Formula; Space group; System; Theory; Remark; Result; experiment
Mg4ZnO5; C2/m; T/K = 600; r2SCAN; -; "frequency below which heat is carried (50%) 104 cm-1; frequency below which heat is carried (90%) 418 cm-1"; -
BaCuF5; Immm; T/K = 300; r2SCAN; -; "lattice thermal conductivity (a) 1.2 W/(m K); lattice thermal conductivity (b) 1.8 W/(m K); lattice thermal conductivity (c) 0.89 W/(m K)"; -
Mo2Se3S; P3m1; -; r2SCAN; -; "band edge's slope at 300 K (conduction edge at a fixed lattice) -0.18 meV/K; band edge's zero point shift (conduction edge at a fixed lattice) -29 meV; band edge's shift at 300 K (conduction edge at a fixed lattice) -65 meV"; -
ramsdellite titania; -; -; r2SCAN; -; "highest phonon frequency 864 cm-1; mean phonon frequency 395 cm-1; Debye temperature of the mean phonon frequency 757 K; widest phonon gap 46 cm-1; zero point energy 73.4 meV/atom; isochoric specific heat at 298 K 0.686 J/(g K)"; TiO2 (phase not stated): Debye temperature = 781 K (298 K, from elastic constants, sound velocities)
ZrMoP; P-62m; -; r2SCAN; without LO-TO splitting; highest zone-center phonon 391 cm-1; -
ZnWN2; P6_3mc; n-type carriers; r2SCAN + SOC; The undoped crystal's own electrons and holes change the coefficient by 10 μV/K or more up to 10²⁰ per cm³ at 300 K, up to 10²⁰ at 600 K and up to 10²⁰ at 900 K, and the second set's often at heavier doping and lower temperature too. Those values hang on the overlap, and on giving electrons and holes the same relaxation time. r2SCAN can close a real gap. HSE06 gives these bands a gap of 0.35 eV; highest power factor over relaxation time (with a coefficient of at least 100 microvolt per K, 300 K) 15 ×10¹⁰ W/(m K² s); -
La2CuS4; P2_1/c; -; r2SCAN; without LO-TO splitting; highest zone-center phonon 463 cm-1; -
CdBeS2; Pna21; at 300 K; r2SCAN; -; "lattice thermal conductivity (a) 7.0 W/(m K); lattice thermal conductivity (b) 8.4 W/(m K); lattice thermal conductivity (c) 7.7 W/(m K)"; -